{"compound": "KCuO2", "space_group": "Cmcm", "method": "r2SCAN + spin-orbit coupling", "remark": "The undoped crystal's own electrons and holes change the coefficient by 10 μV/K or more up to 10¹⁸ per cm³ at 900 K, and the second set's often at heavier doping and lower temperature too. Those values hang on the gap, and on giving electrons and holes the same relaxation time. r2SCAN usually makes a gap too narrow. HSE06 gives these bands a gap of 2.97 eV", "Seebeck coefficient along a at zero doping and T = 600 K [μV/K]": -629, "Seebeck coefficient along a at zero doping and T = 900 K [μV/K]": -250, "Seebeck coefficient along b at zero doping and T = 600 K [μV/K]": -653, "Seebeck coefficient along b at zero doping and T = 900 K [μV/K]": -459, "S_c (undoped, 600 K) [μV/K]": -350, "S_c (undoped, 900 K) [μV/K]": -246}
{"compound": "Ba2GaSnAs", "space_group": "P21/m", "method": "r2SCAN + spin-orbit coupling", "remark": "The undoped crystal's own electrons and holes change the coefficient by 10 μV/K or more up to 10¹⁹ per cm³ at 300 K, up to 10²⁰ at 600 K and up to 10²⁰ at 900 K, and the second set's often at heavier doping and lower temperature too. Those values hang on the gap, and on giving electrons and holes the same relaxation time. r2SCAN usually makes a gap too narrow. HSE06 gives these bands a gap of 0.22 eV", "undoped thermopower at 300 K with ∇T along the direction of best electrical conduction [μV/K]": 81, "undoped thermopower at 600 K with ∇T along the direction of best electrical conduction [μV/K]": 70, "undoped thermopower at 900 K with ∇T along the direction of best electrical conduction [μV/K]": 51, "intrinsic S at T = 300 K along the principal axis with the second-largest σ [μV/K]": -142, "intrinsic S at T = 600 K along the principal axis with the second-largest σ [μV/K]": -95, "intrinsic S at T = 900 K along the principal axis with the second-largest σ [μV/K]": -72}
{"compound": "HgCdTeSe", "space_group": "R3m", "method": "r2SCAN + spin-orbit coupling", "remark": "The undoped crystal's own electrons and holes change the coefficient by 10 μV/K or more up to 10¹⁹ per cm³ at 300 K, up to 10¹⁹ at 600 K and up to 10²⁰ at 900 K, and the second set's often at heavier doping and lower temperature too. Those values, of which some even have their sign reversed, hang on the overlap, and on giving electrons and holes the same relaxation time. r2SCAN can close a real gap. HSE06 gives these bands a gap of 0.10 eV", "Seebeck coefficient along a at zero doping and T = 300 K [μV/K]": -11, "Seebeck coefficient along a at zero doping and T = 600 K [μV/K]": -11, "Seebeck coefficient along a at zero doping and T = 900 K [μV/K]": -14, "S_c (undoped, 300 K) [μV/K]": -55, "S_c (undoped, 600 K) [μV/K]": -110, "S_c (undoped, 900 K) [μV/K]": -127}
{"compound": "Sc3InS6", "space_group": "No. 146", "method": "r2SCAN + spin-orbit coupling", "Seebeck coefficient along a at zero doping and T = 900 K [μV/K]": -350, "S_c (undoped, 900 K) [μV/K]": 154}
{"compound": "Sr4ZrN4", "space_group": "No. 2", "method": "r2SCAN + spin-orbit coupling", "remark": "The undoped crystal's own electrons and holes change the coefficient by 10 μV/K or more up to 10¹⁸ per cm³ at 900 K, and the second set's often at heavier doping and lower temperature too. Those values hang on the gap, and on giving electrons and holes the same relaxation time. r2SCAN usually makes a gap too narrow. HSE06 gives these bands a gap of 1.76 eV", "900 K thermoelectric power (TEP) without doping [μV/K]": -626}
{"compound": "La2Ti2O5S2", "space_group": "I4/mmm", "method": "r2SCAN + spin-orbit coupling", "remark": "The undoped crystal's own electrons and holes change the coefficient by 10 μV/K or more up to 10¹⁸ per cm³ at 900 K, and the second set's often at heavier doping and lower temperature too. Those values hang on the gap, and on giving electrons and holes the same relaxation time. r2SCAN usually makes a gap too narrow. HSE06 gives these bands a gap of 1.98 eV", "Seebeck coefficient along a at zero doping and T = 600 K [μV/K]": -75, "Seebeck coefficient along a at zero doping and T = 900 K [μV/K]": -108, "S_c (undoped, 600 K) [μV/K]": 1357, "S_c (undoped, 900 K) [μV/K]": 926}
{"compound": "AgCd2AlSe4", "space_group": "I-42m", "method": "r2SCAN + spin-orbit coupling", "Seebeck coefficient along a at zero doping and T = 900 K [μV/K]": -585, "S_c (undoped, 900 K) [μV/K]": -606}
{"compound": "Mg3BiN", "space_group": "No. 221", "method": "r2SCAN + spin-orbit coupling", "remark": "The undoped crystal's own electrons and holes change the coefficient by 10 μV/K or more up to 10¹⁸ per cm³ at 900 K, and the second set's often at heavier doping and lower temperature too. Those values hang on the gap, and on giving electrons and holes the same relaxation time. r2SCAN usually makes a gap too narrow. HSE06 gives these bands a gap of 0.80 eV", "600 K thermoelectric power (TEP) without doping [μV/K]": -68, "900 K thermoelectric power (TEP) without doping [μV/K]": -87}
{"compound": "Li3N", "space_group": "P6/mmm", "method": "r2SCAN + spin-orbit coupling", "900 K thermoelectric power (TEP) without doping [μV/K]": -556}
{"compound": "Sc2OSe2", "space_group": "No. 12", "method": "HSE06 + spin-orbit coupling", "900 K thermoelectric power (TEP) without doping [μV/K]": 106}
{"compound": "CrB-type TaB", "method": "r2SCAN + spin-orbit coupling", "remark": "The undoped crystal's own electrons and holes change the coefficient by 10 μV/K or more up to 10²¹ per cm³ at 300 K, up to 10²¹ at 600 K and up to 10²¹ at 900 K, and the second set's often at heavier doping and lower temperature too. Those values, of which some even have their sign reversed, hang on the overlap, and on giving electrons and holes the same relaxation time. r2SCAN can close a real gap. HSE06 gives these bands no gap", "300 K thermoelectric power (TEP) without doping [μV/K]": -13, "600 K thermoelectric power (TEP) without doping [μV/K]": -25, "900 K thermoelectric power (TEP) without doping [μV/K]": -34}
{"compound": "MgHg2Se2S", "space_group": "No. 36", "method": "HSE06 + spin-orbit coupling", "Seebeck coefficient along a at zero doping and T = 900 K [μV/K]": -557, "Seebeck coefficient along b at zero doping and T = 900 K [μV/K]": -538, "S_c (undoped, 900 K) [μV/K]": -563}
{"compound": "Sb2Te3", "space_group": "No. 12", "method": "r2SCAN + spin-orbit coupling", "remark": "The undoped crystal's own electrons and holes change the coefficient by 10 μV/K or more up to 10¹⁹ per cm³ at 600 K and up to 10²⁰ at 900 K, and the second set's often at heavier doping and lower temperature too. Those values, of which some even have their sign reversed, hang on the gap, and on giving electrons and holes the same relaxation time. r2SCAN usually makes a gap too narrow. HSE06 gives these bands a gap of 0.38 eV", "300 K thermoelectric power (TEP) without doping [μV/K]": -3, "600 K thermoelectric power (TEP) without doping [μV/K]": -39, "900 K thermoelectric power (TEP) without doping [μV/K]": -44}
{"compound": "Y3BiO3", "space_group": "No. 12", "method": "HSE06 + spin-orbit coupling", "600 K thermoelectric power (TEP) without doping [μV/K]": 542, "900 K thermoelectric power (TEP) without doping [μV/K]": 394}
{"compound": "CaGe2", "space_group": "No. 186", "method": "HSE06 + spin-orbit coupling", "300 K thermoelectric power (TEP) without doping [μV/K]": -33, "600 K thermoelectric power (TEP) without doping [μV/K]": -57, "900 K thermoelectric power (TEP) without doping [μV/K]": -70}
{"compound": "Ag2SnTeSe2", "space_group": "No. 36", "method": "HSE06 + spin-orbit coupling", "Seebeck coefficient along a at zero doping and T = 600 K [μV/K]": -468, "Seebeck coefficient along a at zero doping and T = 900 K [μV/K]": -324, "Seebeck coefficient along b at zero doping and T = 600 K [μV/K]": -360, "Seebeck coefficient along b at zero doping and T = 900 K [μV/K]": -240, "S_c (undoped, 600 K) [μV/K]": -394, "S_c (undoped, 900 K) [μV/K]": -254}
{"compound": "Cu3PO4", "space_group": "P-3m1", "method": "r2SCAN + spin-orbit coupling", "remark": "The undoped crystal's own electrons and holes change the coefficient by 10 μV/K or more up to 10¹⁹ per cm³ at 600 K and up to 10²⁰ at 900 K, and the second set's often at heavier doping and lower temperature too. Those values, of which some even have their sign reversed, hang on the gap, and on giving electrons and holes the same relaxation time. r2SCAN usually makes a gap too narrow. HSE06 gives these bands a gap of 1.96 eV", "600 K thermoelectric power (TEP) without doping [μV/K]": -474, "900 K thermoelectric power (TEP) without doping [μV/K]": -348}
{"compound": "HgInAsSe", "space_group": "No. 160", "method": "r2SCAN + spin-orbit coupling", "remark": "The undoped crystal's own electrons and holes change the coefficient by 10 μV/K or more up to 10¹⁹ per cm³ at 300 K, up to 10¹⁹ at 600 K and up to 10²⁰ at 900 K, and the second set's often at heavier doping and lower temperature too. Those values, of which some even have their sign reversed, hang on the gap, and on giving electrons and holes the same relaxation time. r2SCAN can close a real gap", "Seebeck coefficient along a at zero doping and T = 300 K [μV/K]": -59, "Seebeck coefficient along a at zero doping and T = 600 K [μV/K]": -48, "Seebeck coefficient along a at zero doping and T = 900 K [μV/K]": -38, "S_c (undoped, 300 K) [μV/K]": -104, "S_c (undoped, 600 K) [μV/K]": -94, "S_c (undoped, 900 K) [μV/K]": -84}
{"compound": "NaGe3P3", "space_group": "No. 26", "method": "HSE06 + spin-orbit coupling", "Seebeck coefficient along a at zero doping and T = 900 K [μV/K]": -652, "Seebeck coefficient along b at zero doping and T = 900 K [μV/K]": -406, "S_c (undoped, 900 K) [μV/K]": -249}
{"compound": "ordered HfSe1.5S0.5", "space_group": "No. 164", "method": "r2SCAN + spin-orbit coupling", "remark": "The undoped crystal's own electrons and holes change the coefficient by 10 μV/K or more up to 10¹⁹ per cm³ at 900 K, and the second set's often at heavier doping and lower temperature too. Those values hang on the gap, and on giving electrons and holes the same relaxation time. r2SCAN usually makes a gap too narrow. HSE06 gives these bands a gap of 1.05 eV", "Seebeck coefficient along a at zero doping and T = 600 K [μV/K]": 36, "Seebeck coefficient along a at zero doping and T = 900 K [μV/K]": -16, "S_c (undoped, 600 K) [μV/K]": 420, "S_c (undoped, 900 K) [μV/K]": 376}
{"compound": "AgAuO2", "space_group": "No. 14", "method": "r2SCAN + spin-orbit coupling", "remark": "The undoped crystal's own electrons and holes change the coefficient by 10 μV/K or more up to 10¹⁹ per cm³ at 900 K, and the second set's often at heavier doping and lower temperature too. Those values, of which some even have their sign reversed, hang on the gap, and on giving electrons and holes the same relaxation time. r2SCAN usually makes a gap too narrow. HSE06 gives these bands a gap of 1.85 eV", "undoped thermopower at 600 K with ∇T along the direction of best electrical conduction [μV/K]": -608, "undoped thermopower at 900 K with ∇T along the direction of best electrical conduction [μV/K]": -432, "intrinsic S at T = 600 K along the principal axis with the second-largest σ [μV/K]": -116, "intrinsic S at T = 900 K along the principal axis with the second-largest σ [μV/K]": -65, "undoped Seebeck coefficient along the third-best conducting direction at 600 K [μV/K]": 379, "undoped Seebeck coefficient along the third-best conducting direction at 900 K [μV/K]": 175}
{"compound": "Ba5ZrN4F2", "space_group": "No. 38", "method": "HSE06 + spin-orbit coupling", "900 K thermoelectric power (TEP) without doping [μV/K]": -434}
{"compound": "MgCdGe2As4", "space_group": "I-4", "method": "r2SCAN + spin-orbit coupling", "remark": "The undoped crystal's own electrons and holes change the coefficient by 10 μV/K or more up to 10¹⁸ per cm³ at 900 K, and the second set's often at heavier doping and lower temperature too. Those values hang on the gap, and on giving electrons and holes the same relaxation time. r2SCAN usually makes a gap too narrow. HSE06 gives these bands a gap of 1.10 eV", "Seebeck coefficient along a at zero doping and T = 600 K [μV/K]": -450, "Seebeck coefficient along a at zero doping and T = 900 K [μV/K]": -300, "S_c (undoped, 600 K) [μV/K]": -398, "S_c (undoped, 900 K) [μV/K]": -263}
{"compound": "CaCdPb", "space_group": "No. 189", "method": "r2SCAN + spin-orbit coupling", "remark": "The undoped crystal's own electrons and holes change the coefficient by 10 μV/K or more up to 10²⁰ per cm³ at 300 K, up to 10²¹ at 600 K and up to 10²¹ at 900 K, and the second set's often at heavier doping and lower temperature too. Those values, of which some even have their sign reversed, hang on the overlap, and on giving electrons and holes the same relaxation time. r2SCAN can close a real gap. HSE06 gives these bands no gap", "Seebeck coefficient along a at zero doping and T = 300 K [μV/K]": -31, "Seebeck coefficient along a at zero doping and T = 600 K [μV/K]": -53, "Seebeck coefficient along a at zero doping and T = 900 K [μV/K]": -64, "S_c (undoped, 300 K) [μV/K]": -21, "S_c (undoped, 600 K) [μV/K]": -38, "S_c (undoped, 900 K) [μV/K]": -47}